{"compound": "bare Ru(0001) slab", "system": "dicarbonyl(cyclopentadienyl)(ethyl)ruthenium adsorbed on a full inhibitor layer of bis(dimethylamino)dimethylsilane (bound by SiMe2(NMe2)2 → SiC6H17N2* + ½ H2; 1.9 per nm²), simulation cell cross-section 1.57 nm²", "method": "transition-state theory on r²SCAN+rVV10", "remark": "not checked against measurements; with estimated vibrations", "Arrhenius activation energy of molecular desorption (250 °C) [eV]": 0.54, "log10 of the prefactor of molecular desorption in s⁻¹ (250 °C)": 17.9, "log10 of the rate constant of molecular desorption in s⁻¹ (150 °C)": 11.4, "log10 of the rate constant of molecular desorption in s⁻¹ (250 °C)": 12.7}
{"compound": "a-InGaZnO4 (6.9 OH/nm²)", "system": "reaction OH* + aniline → NHPh* + H2O, cell footprint 1.16 nm², gas pressure set to 10 Pa", "method": "transition-state theory on r²SCAN+rVV10", "remark": "this method missed its lab check on sticking probabilities; one patch of a glass that a learned potential made; other bonds change too; the slab has a lower form", "log10 of the net rate per site in s⁻¹, ignoring competing reactions (150 °C)": -0.1, "log10 of the net rate per site in s⁻¹, ignoring competing reactions (250 °C)": 0.6, "log10 of the net rate per site in s⁻¹, ignoring competing reactions (350 °C)": 0.9, "log10 of the net rate per site in s⁻¹, ignoring competing reactions (450 °C)": 1.1}
{"compound": "freestanding (100)-oriented antipolar Pbca HfO2 thin film with a thickness of 5 cation layers", "system": "pristine surface, indexed using lattice parameters 10.0, 5.2 and 5.0 Å", "method": "one-shot HSE06 on r²SCAN+rVV10 orbitals and geometries", "remark": "this method missed its lab check; the k-mesh can miss a band edge", "ionisation energy (from the bulk band edge, face with the higher vacuum level) [eV]": 8.74, "ionisation energy (from the bulk band edge, face with the lower vacuum level) [eV]": 8.49}
{"compound": "MoCl5 on the (0001) face of β-Si3N4 with surface densities of 6.0 nm⁻² F and 6.0 nm⁻² NH", "system": "intact molecule, surface coverage 0.67 nm^-2", "method": "HSE06-D3//r²SCAN+rVV10", "remark": "not checked against measurements", "adsorption energy (negative if bound) [eV]": -0.75}